[DFT-PBEsol] aminated monoclinic HfO2(001) with 3.8 bridging NH2 and 3.8 bridging OH per nm², band of the O-H stretch of hydrogen-bonded OH bonded to two Hf (3 modes per cell) at the reacting site before the step N-H* + MoO2Cl2 → N-MoO2Cl* + HCl, 1.1 nm² supercell (remark: not checked against measurements; rough, from few k-points): infrared intensity (per cell, summed over both in-plane directions) = 7800 km/mol
[DFT-PBEsol] low-cristobalite SiO2(101) (single-silanol coverage: 4.9 nm⁻²), band of the rock of CH3 bonded to C (the 3rd highest in wavenumber of 5 such; one mode per cell) at the reacting site after the step O-HfCl3* + tBuOH → O-HfCl2(OtBu)* + HCl (earlier: HfCl4 binds at O-H and loses Cl as HCl), 1.6 nm² supercell (remark: not checked against measurements; the product may have lower forms): infrared intensity (per cell, field normal to the surface) = 0.0 km/mol
[rev-vdW-DF2] bare Ir(111) surface, band of the rock of CH3 bonded to N (the highest in wavenumber of 3 such; one mode per cell) at the reacting site after the step SiMe3* → SiMe2* + Me* (earlier: SiMe3(NMe2) dissociates at its bond to NMe2), 1.0 nm² supercell (remark: not checked against measurements; the product may have lower forms): infrared intensity (per cell, field normal to the surface) = 0.5 km/mol
[r2SCAN+rVV10] Si(001)-(2×1):H surface (termination intact outside the sites involved), band of the symmetric Si-H stretch of SiH3 bonded to Ge (one mode per cell) at the reacting site after the step SiH3CH3(g) → SiH3* + CH3* (at the two atoms of one dimer (bare Si and bare Ge)), 2.4 nm² supercell (remark: not checked against measurements; the product may have lower forms): infrared intensity (per cell, field normal to the surface) = 33 km/mol